tetragonal K<sub>2</sub>SeBr<sub>4</sub> in I4/mmm
functional: r²SCAN + spin-orbit coupling
VB spin splitting: 0.00 meV
k-linear spin-splitting coefficient of the valence band: 0.00 eV Å
conduction-band spin splitting: 0.00 meV
coefficient α of the linear-in-k spin splitting in the conduction band: 0.00 eV Å

Rb2AgInCl6 in R-3
functional: r²SCAN + spin-orbit coupling
VB spin splitting: 0.00 meV
k-linear spin-splitting coefficient of the valence band: 0.00 eV Å
conduction-band spin splitting: 0.00 meV
coefficient α of the linear-in-k spin splitting in the conduction band: 0.00 eV Å

triclinic AgScW<sub>2</sub>O<sub>8</sub> in P1
functional: r²SCAN + spin-orbit coupling
VB spin splitting: 16 meV
k-linear spin-splitting coefficient of the valence band: 0.15 eV Å
conduction-band spin splitting: 24 meV
coefficient α of the linear-in-k spin splitting in the conduction band: 0.10 eV Å

orthorhombic Ba<sub>3</sub>P<sub>3</sub>O<sub>10</sub>Cl in Pca2<sub>1</sub>
functional: r²SCAN + spin-orbit coupling
VB spin splitting: 0.00 meV
conduction-band spin splitting: 0.00 meV

orthorhombic RbHg<sub>2</sub>InS<sub>4</sub> in I222
functional: r²SCAN + spin-orbit coupling
VB spin splitting: 26 meV
conduction-band spin splitting: 0.00 meV
coefficient α of the linear-in-k spin splitting in the conduction band: 0.16 eV Å

laurionite-type barium hydroxide iodide
functional: r²SCAN + spin-orbit coupling
VB spin splitting: 0.00 meV
k-linear spin-splitting coefficient of the valence band: 0.00 eV Å
conduction-band spin splitting: 0.00 meV
coefficient α of the linear-in-k spin splitting in the conduction band: 0.00 eV Å

monoclinic C<sub>8</sub>H<sub>7</sub>CuO<sub>2</sub>S in Pc
functional: r²SCAN + spin-orbit coupling
VB spin splitting: 0.00 meV
conduction-band spin splitting: 0.00 meV

Tl2PtCl6 in Fm-3m, no. 225
functional: r²SCAN + spin-orbit coupling
VB spin splitting: 0.00 meV
k-linear spin-splitting coefficient of the valence band: 0.00 eV Å
conduction-band spin splitting: 0.00 meV
coefficient α of the linear-in-k spin splitting in the conduction band: 0.00 eV Å

NaPb in I41/acd
functional: r²SCAN + spin-orbit coupling
VB spin splitting: 0.00 meV
k-linear spin-splitting coefficient of the valence band: 0.00 eV Å
conduction-band spin splitting: 0.00 meV
coefficient α of the linear-in-k spin splitting in the conduction band: 0.00 eV Å

monoclinic Li<sub>5</sub>Hf<sub>2</sub>F<sub>13</sub> in C2/m
functional: r²SCAN + spin-orbit coupling
VB spin splitting: 0.00 meV
k-linear spin-splitting coefficient of the valence band: 0.00 eV Å
conduction-band spin splitting: 0.00 meV
coefficient α of the linear-in-k spin splitting in the conduction band: 0.00 eV Å

monoclinic AgSbSe<sub>2</sub>F<sub>6</sub> in C2/c
functional: r²SCAN + spin-orbit coupling
VB spin splitting: 0.00 meV
k-linear spin-splitting coefficient of the valence band: 0.00 eV Å
conduction-band spin splitting: 0.00 meV
coefficient α of the linear-in-k spin splitting in the conduction band: 0.00 eV Å

rhombohedral CaZr(SO<sub>4</sub>)<sub>3</sub> in R3c
functional: r²SCAN + spin-orbit coupling
VB spin splitting: 0.00 meV
conduction-band spin splitting: 0.00 meV

rhombohedral Rh<sub>3</sub>TlSnS<sub>2</sub> in R-3m
functional: r²SCAN + spin-orbit coupling
VB spin splitting: 0.00 meV
k-linear spin-splitting coefficient of the valence band: 0.00 eV Å
conduction-band spin splitting: 0.00 meV
coefficient α of the linear-in-k spin splitting in the conduction band: 0.00 eV Å

trigonal Ba<sub>3</sub>P<sub>2</sub>O<sub>2</sub>S<sub>6</sub> in P-3m1
functional: r²SCAN + spin-orbit coupling
VB spin splitting: 0.00 meV
k-linear spin-splitting coefficient of the valence band: 0.00 eV Å
conduction-band spin splitting: 0.00 meV
coefficient α of the linear-in-k spin splitting in the conduction band: 0.00 eV Å

ceria (CeO2) in Fm-3m
functional: r²SCAN + spin-orbit coupling
VB spin splitting: 0.00 meV
k-linear spin-splitting coefficient of the valence band: 0.00 eV Å
conduction-band spin splitting: 0.00 meV
coefficient α of the linear-in-k spin splitting in the conduction band: 0.00 eV Å

monoclinic RbAgBe<sub>2</sub>F<sub>6</sub> in C2/c
functional: r²SCAN + spin-orbit coupling
VB spin splitting: 0.00 meV
k-linear spin-splitting coefficient of the valence band: 0.00 eV Å
conduction-band spin splitting: 0.00 meV
coefficient α of the linear-in-k spin splitting in the conduction band: 0.00 eV Å

K3Nb3Si2O13 in P-62c
functional: r²SCAN + spin-orbit coupling
VB spin splitting: 0.00 meV
conduction-band spin splitting: 0.00 meV

monoclinic Mg<sub>3</sub>ZrTi<sub>2</sub>N<sub>6</sub> in C2/m
functional: r²SCAN + spin-orbit coupling
VB spin splitting: 0.00 meV
k-linear spin-splitting coefficient of the valence band: 0.00 eV Å
conduction-band spin splitting: 0.00 meV
coefficient α of the linear-in-k spin splitting in the conduction band: 0.00 eV Å

tetragonal KBa<sub>2</sub>Nb<sub>3</sub>O<sub>10</sub> in P4/mmm
functional: r²SCAN + spin-orbit coupling
VB spin splitting: 0.00 meV
k-linear spin-splitting coefficient of the valence band: 0.00 eV Å
conduction-band spin splitting: 0.00 meV
coefficient α of the linear-in-k spin splitting in the conduction band: 0.00 eV Å

TaClF8 in Pcca
functional: r²SCAN + spin-orbit coupling
VB spin splitting: 0.00 meV
k-linear spin-splitting coefficient of the valence band: 0.00 eV Å
conduction-band spin splitting: 0.00 meV
coefficient α of the linear-in-k spin splitting in the conduction band: 0.00 eV Å

triclinic C<sub>16</sub>H<sub>16</sub>CdN<sub>6</sub>O<sub>8</sub> in P-1
functional: r²SCAN + spin-orbit coupling
VB spin splitting: 0.00 meV
k-linear spin-splitting coefficient of the valence band: 0.00 eV Å
conduction-band spin splitting: 0.00 meV
coefficient α of the linear-in-k spin splitting in the conduction band: 0.00 eV Å

rhombohedral Pa<sub>2</sub>PoO<sub>7</sub> in R-3m
functional: r²SCAN + spin-orbit coupling
VB spin splitting: 0.00 meV
k-linear spin-splitting coefficient of the valence band: 0.00 eV Å
conduction-band spin splitting: 0.00 meV
coefficient α of the linear-in-k spin splitting in the conduction band: 0.00 eV Å

monoclinic Cs<sub>2</sub>PbCeSe<sub>4</sub> in P2/m
functional: r²SCAN + spin-orbit coupling
VB spin splitting: 0.00 meV
k-linear spin-splitting coefficient of the valence band: 0.00 eV Å
conduction-band spin splitting: 0.00 meV
coefficient α of the linear-in-k spin splitting in the conduction band: 0.00 eV Å

TlAcUO6 in P-31c
functional: r²SCAN + spin-orbit coupling
VB spin splitting: 0.00 meV
k-linear spin-splitting coefficient of the valence band: 0.00 eV Å
conduction-band spin splitting: 0.00 meV
coefficient α of the linear-in-k spin splitting in the conduction band: 0.00 eV Å

orthorhombic HgCdAsBr in Pmma
functional: r²SCAN + spin-orbit coupling
VB spin splitting: 0.00 meV
k-linear spin-splitting coefficient of the valence band: 0.00 eV Å
conduction-band spin splitting: 0.00 meV
coefficient α of the linear-in-k spin splitting in the conduction band: 0.00 eV Å

orthorhombic caesium magnesium phosphate (CsMgPO<sub>4</sub>) in Pnma
functional: r²SCAN + spin-orbit coupling
VB spin splitting: 0.00 meV
k-linear spin-splitting coefficient of the valence band: 0.00 eV Å
conduction-band spin splitting: 0.00 meV
coefficient α of the linear-in-k spin splitting in the conduction band: 0.00 eV Å

orthorhombic Tl<sub>2</sub>Au<sub>4</sub>S<sub>3</sub> in Pmmn
functional: r²SCAN + spin-orbit coupling
VB spin splitting: 0.00 meV
k-linear spin-splitting coefficient of the valence band: 0.00 eV Å
conduction-band spin splitting: 0.00 meV
coefficient α of the linear-in-k spin splitting in the conduction band: 0.00 eV Å

C14H8S4 in P-1
functional: r²SCAN + spin-orbit coupling
VB spin splitting: 0.00 meV
k-linear spin-splitting coefficient of the valence band: 0.00 eV Å
conduction-band spin splitting: 0.00 meV
coefficient α of the linear-in-k spin splitting in the conduction band: 0.00 eV Å

LaSe2F in Pm
functional: r²SCAN + spin-orbit coupling
VB spin splitting: 0.00 meV
k-linear spin-splitting coefficient of the valence band: 0.07 eV Å
conduction-band spin splitting: 0.00 meV
coefficient α of the linear-in-k spin splitting in the conduction band: 0.05 eV Å

trigonal TlTa<sub>3</sub>O<sub>6</sub>(SeO<sub>3</sub>)<sub>2</sub> in P-3m1
functional: r²SCAN + spin-orbit coupling
VB spin splitting: 0.00 meV
k-linear spin-splitting coefficient of the valence band: 0.00 eV Å
conduction-band spin splitting: 0.00 meV
coefficient α of the linear-in-k spin splitting in the conduction band: 0.00 eV Å

orthorhombic cadmium niobate (Cd<sub>2</sub>Nb<sub>2</sub>O<sub>7</sub>) in Ima2
functional: r²SCAN + spin-orbit coupling
VB spin splitting: 13 meV
conduction-band spin splitting: 0.00 meV

orthorhombic caesium tetrafluoroberyllate (Cs<sub>2</sub>BeF<sub>4</sub>) in Pnma
functional: r²SCAN + spin-orbit coupling
VB spin splitting: 0.00 meV
k-linear spin-splitting coefficient of the valence band: 0.00 eV Å
conduction-band spin splitting: 0.00 meV
coefficient α of the linear-in-k spin splitting in the conduction band: 0.00 eV Å